* WCl6 adsorbed on Si(111), with one H on each top Si atom, coverage 0.87 per nm², intact: r2SCAN+rVV10 (remark: the gap nearly closes, so it's sensitive to the cell and method) nearest nonbonded approach of adsorbate Cl to surface H 2.88 Å, largest change in W-Cl bond length on adsorption 0.015 Å